Simulation summary

[LDA] Sc2Se2Te [Immm, no. 71]: bulk modulus = 51 GPa
[PET-OMAD-S (machine-learned potential)] GaBAsSb [Cc, no. 9]: bulk modulus = 81 GPa
[PET-OMat-S (machine-learned potential)] Sc4P3N [Pm-3m, no. 221]: bulk modulus = 111 GPa
[PBEsol] ordered InP0.4As0.4Sb0.2 [Imm2, no. 44]: bulk modulus = 56 GPa
[PBEsol] Al2PTaO8 [Cmmm, no. 65]: bulk modulus = 238 GPa
[MACE-MPA-0 (machine-learned potential)] Sc3Pd2Ni [P4/mmm]: bulk modulus = 104 GPa
[PBEsol] NaInS2 [I-42d, no. 122]: bulk modulus = 29 GPa
[PET-OMAD-S (machine-learned potential)] ordered PdTe0.75Se1.25 [P3m1, no. 156]: bulk modulus = 70 GPa